| Compound | Symmetry | Method | Result |
|---|---|---|---|
| CaTiF5 | C2/c | r²SCAN+U shifted to the HSE06 gap | c-axis refractive index at 589 nm 1.45; n<sub>b</sub>(589 nm) 1.46; refractive index n at 589 nm for polarisation normal to (100) 1.50 |
| Sc<sub>3</sub>PaS<sub>6</sub> | P2<sub>1</sub>/m, No. 11 | DFT-r2SCAN | shortest Sc–S bond length 2.53 Å; shortest Pa–S bond length 2.82 Å |